{"formula": "cubic cadmium telluride", "sg": "F-43m", "case": "vacant Te site at the Te-core 30° Shockley partial dislocation, Burgers vector 1/6⟨112⟩, line along ⟨110⟩, glide plane (111), lowest core structure found, one defect per 18.5 Å of line", "xc": "dielectric-dependent r2SCAN hybrid on r2SCAN geometries", "remark": "the same calculation in r2SCAN missed its lab check in Si; includes the potential of a charged line, which depends on the cell", "Eb to the dislocation (q = +2, Eb > 0 attractive) [eV]": 1.71}
{"formula": "a-Ga-Zn-O (cation ratio Ga:Zn = 1:2)", "case": "O atom (neighbours Ga at 1.96 Å (which has 4 O), Zn at 2.02 Å (4 O), Ga at 2.07 Å (4 O), Zn at 2.10 Å (4 O); 2.48 Å from the defect) at an O vacancy (charge +2; the missing O was bonded to 1 Ga and 3 Zn; nearest metals Ga at 2.1 Å, Zn at 2.3 Å, Zn at 2.4 Å, Zn at 2.5 Å and Zn at 3.2 Å)", "xc": "LAK on r2SCAN geometries", "remark": "such values missed their lab check; a learned potential made the glass", "¹⁷O quadrupolar coupling constant C_Q [MHz]": -3.59, "asymmetry ηQ of the quadrupole coupling tensor": 0.24}
{"formula": "ZB indium phosphide", "case": "P vacancy complexed with P-site S, charge +1, spin 1/2, about C1 symmetry, nucleus: In with 3 P at 2.56 to 2.62 Å and 1 In at 3.23 Å, 4.08 Å from the atom with the most spin", "xc": "PBEsol on HSE06 geometries", "remark": "this charge is never the stable one; the isotropic part lacks core polarization", "indium-115 isotropic HFC constant [MHz]": 854, "anisotropic ¹¹⁵In hyperfine interaction constant b (A∥ = a + 2b) [MHz]": 30.1}
{"formula": "hydroxylated wurtzite ZnO(10-10) with 3.0 terminal OH, 3.0 bridging OH and 3.0 H2O per nm²", "case": "adsorbed product of the step O-H* + BCl3 → O-BCl2* + HCl, coverage 0.75 per nm²", "xc": "r2SCAN on r2SCAN+rVV10 geometries", "remark": "the product may have lower forms", "vacuum-level shift upon adsorption (vs. the adsorbate-free surface) [eV]": 0.36}
{"formula": "gas-phase oxidative addition RhCp + H2S → RhHCp(SH)", "xc": "ωB97M-V//ωB97X-D3(BJ)", "remark": "this method missed its lab check on transition metals' reaction enthalpies", "ΔrH(298 K) [kJ/mol]": -176.2, "reaction free energy ΔG at 100 °C and 1 bar [kJ/mol]": -117.9, "reaction free energy ΔG at 200 °C and 1 bar [kJ/mol]": -101.8, "reaction free energy ΔG at 300 °C and 1 bar [kJ/mol]": -85.9, "reaction free energy ΔG at 400 °C and 1 bar [kJ/mol]": -70.1}
{"formula": "the reaction SiH2Cl2* → SiHCl2* + H* on Co/Si-terminated CoSi(100) precovered with 1.9 (Cp) per nm²", "case": "1.56 nm² cell", "xc": "harmonic transition-state theory on optB88-vdW//rev-vdW-DF2", "remark": "the same calculation in rev-vdW-DF2 missed its lab check on clean surfaces' barriers", "log10 of the forward rate constant in s⁻¹ at 200 °C": 10.7, "log10 of the forward rate constant in s⁻¹ at 300 °C": 11.2, "log10 of the forward rate constant in s⁻¹ at 400 °C": 11.6, "log10 of the reverse rate constant in s⁻¹ at 300 °C, per site at unit coverages": 11.1, "log10 of the probability of reaction per impinging gas molecule at 300 °C, provided the layer does not block it": 0.0}
{"formula": "cubic silicon carbide", "sg": "F-43m", "case": "F interstitial at the C-core 30° Shockley partial dislocation, Burgers vector 1/6⟨112⟩, line along ⟨110⟩, glide plane (111), core structure: glide set, with its core atoms paired along the line, one defect per 12.3 Å of line", "xc": "r2SCAN", "remark": "this method missed its lab check in Si", "binding energy to the dislocation (positive = attractive) for a mid-gap Fermi level, charge state -1 at the core and +1 in the bulk [eV]": 4.35, "Eb to the dislocation (q = +1, Eb > 0 attractive) [eV]": 3.63, "Eb to the dislocation (q = -1, Eb > 0 attractive) [eV]": 4.05}
{"formula": "amorphous In-Ga oxide (In:Ga = 2:1)", "case": "In atom (neighbours O at 2.12, 2.14, 2.15, 2.20, 2.21 and 2.22 Å; nearest metal Ga at 3.15 Å; 2.69 Å from the defect) at interstitial H (charge +1; as a hydroxyl; nearest metals In at 2.5 Å, In at 2.7 Å, Ga at 2.7 Å, In at 2.7 Å and In at 2.9 Å)", "xc": "r2SCAN", "remark": "not checked against measurements; a learned potential made the glass; without the cell's charged background, about 0.2 eV higher per unit of positive charge; with the core hole its sign may differ", "In 1s binding energy shift without final-state effects, relative to the In average in the defect-free film [eV]": 0.28, "initial-state indium 1s core-electron binding energy minus that of the same atom without the defect [eV]": 0.44}
{"formula": "tetragonal ruthenium dioxide", "sg": "P4_2/mnm", "case": "rutile-type structure, in shear on (110) along [001], other stresses relaxed", "xc": "r2SCAN", "remark": "run without spin, though a magnetic state lies lower at the highest stress", "elastic strain energy per atom at a shear strain of 21% [meV atom⁻¹]": 173.6, "elastic strain energy per atom at a shear strain of 24.5% [meV atom⁻¹]": 233.8}
{"formula": "trigonal Al3Ni2", "sg": "P-3m1", "case": "Ni-site Sb, rich limits set by the pure elements or spontaneous vacancies, ignoring other compounds", "xc": "PBEsol on r2SCAN geometries", "remark": "not checked against measurements; may not be converged with the cell's size", "solution energy of Sb under Ni-rich conditions, relative to bulk Sb [eV]": 3.40, "solution energy of Sb under Al-rich conditions, relative to bulk Sb [eV]": 1.85}
{"formula": "a-SiCN:H with 21 at.% H (modeled as Si46N32C26H28)", "case": "reaction Si-H + HBr → Si-Br + H2 of one molecule with one Si-H bond, at one 1.49 Å bond picked for a low transition state, with the attacked Si bonded to H at 1.49, N at 1.77, C at 2.01 and C at 2.08 Å, and the leaving H to 1 Si", "xc": "r2SCAN+rVV10", "remark": "this method missed its lab check on reaction energies; the glass is a bond-switching model; this glass's gap and easiest reactions may be those of defects; the molecule splits at another bond first", "Gibbs energy of reaction ΔrG (25 °C, by-product as a free gas, all partial pressures 1 bar) [eV]": -0.71, "Gibbs energy of reaction ΔrG (400 °C, by-product as a free gas, all partial pressures 1 bar) [eV]": -0.61, "Gibbs energy of reaction ΔrG (900 °C, by-product as a free gas, all partial pressures 1 bar) [eV]": -0.51}
{"formula": "P21/c HfO2 with 6.25% of the cations replaced by Ce", "case": "clamped to the polar phase's (001) plane at +3% biaxial strain, in its own lowest orientation, one quasi-random Hf30Ce2O64 cell", "xc": "HSE06 on r2SCAN+rVV10 geometries", "remark": "not checked against measurements", "ΔE_HOMO relative to the polar Pca2_1 film, aligned at the anions [eV]": 0.04, "ΔEC relative to the polar Pca21 film (aligned at the anions) [eV]": 0.28}
{"formula": "antipolar orthorhombic (Pbca) HfO2 with Si on 6.25% of the cation sites and Ce on 6.25% of the cation sites", "case": "stress-free, one quasi-random Hf28Si2Ce2O64 cell", "xc": "r2SCAN+rVV10", "effective coordination number around Si": 4.3, "average bond length of Si [angstrom]": 1.723, "effective coordination number around Hf": 6.7, "average bond length of Hf [angstrom]": 2.131, "effective coordination number around Ce": 6.7, "average bond length of Ce [angstrom]": 2.260}
{"formula": "wurtzite AlN", "sg": "P63mc", "case": "Sc on Al's site next to a vacancy of N, charge +1", "xc": "r2SCAN", "remark": "leaves out electrons in basins with no nucleus", "2-atom average of the N net atomic charge (Bader) at 3.6 Å from the defect center [e]": -2.40}
{"formula": "orthorhombic nickel monosilicide", "sg": "Pnma", "case": "Ir_i diffusion, axes b < a < c", "xc": "RPBE on r2SCAN geometries", "remark": "not checked against measurements", "Em along [010] [eV]": 2.92, "in-plane (001) migration barrier, upper bound [eV]": 3.20, "upper bound on the migration barrier for three-dimensional diffusion [eV]": 3.21, "transition-state solution energy of Ir, highest saddle, vs. elemental bulk Ir [eV]": 3.08, "E_int − E_min, with E_int for the true interstitial and E_min for the lowest-energy form, on a host site [eV]": 1.83, "direct interstitial hopping barrier (no intermediate substitutional configuration) [eV]": 1.57}
{"formula": "Cl-modified Al(111) (14.5 Cl nm⁻² added to the bare surface)", "case": "recoil ejection of Al2Cl6 from the surface, kick along the outward normal to the group Al2Cl6 as a whole, which has 1 Al-Cl bond to the surface and whose Al lies 1.21 Å below the highest atom, 0.83 nm² cell at 0 K, one trajectory after a recoil of 4.544 eV, the departing fragment being the kicked atoms with any ligands that hung on them, less any that have broken away", "xc": "r2SCAN molecular dynamics", "remark": "the fragment may still share charge with the slab where its flight was stopped", "force pulling the departing fragment back at t = 31.23 fs [eV/Å]": 1.82, "force pulling the departing fragment back at t = 62.4 fs [eV/Å]": 2.01, "force pulling the departing fragment back at t = 101.36 fs [eV/Å]": 0.07, "force pulling the departing fragment back at t = 140.32 fs [eV/Å]": 1.03, "force pulling the departing fragment back at t = 179.27 fs [eV/Å]": -0.21, "force pulling the departing fragment back at t = 222.13 fs [eV/Å]": 0.74}